Computed values

Within DFT-LDA, In₂ScGaAl₄O₁₂ (P1, triclinic) is found to have a mean electron mass of 0.34 electron masses.
Neutral antisite Te on the Se sublattice (site 1 of 2) in In₄TeSe₂S (P3m1, trigonal) (32-atom cell, from the pure elements) was studied in DFT-LDA, where its defect formation energy equals 0.42 eV.
A sheet of TiSn₂Se₆ (R-3, rhombohedral) (2 layers) was studied in PBE+D3(BJ) (remark: doubtful: the cells may differ in a second way, such as a distortion that only some of them made, so their differences needn't come from the stated change), where its mean distance to the nearest neighbour equals 2.601 Å, its height between the outermost atoms equals 9.127 Å and its mean spacing of the layers equals 5.992 Å.
Within rev-vdW-DF2, a sheet of Pb₃SnO₄ (Pmm2, orthorhombic) (1 layer) (remark: doubtful) is found to have an ionization potential of 5.04 eV.